We ran ωB97M-V//ωB97X-D3(BJ) on the product complex of the gas-phase ligand exchange SiH2Cl2 + Al(N(CH3)2)3 → SiH2ClN(CH3)2 + Al(N(CH3)2)2Cl (singlet) (remark: not checked against measurements) and found that its H_rel (298 K, separated reactants as zero) is -187.7 kJ mol⁻¹.

When monoclinic (P21/c) ZrO2 with Y on 6.25% of the cation sites, compensating vacancies on 1.56% of the O sites and uncompensated vacancies on 3.12% of the O sites (stress-free, one quasi-random Zr30Y2O61 cell) is calculated with HSE06 on r2SCAN+rVV10 geometries (remark: not checked against measurements), the relative energy with respect to the ferroelectric Pca2_1 phase is -44.3 meV per formula unit.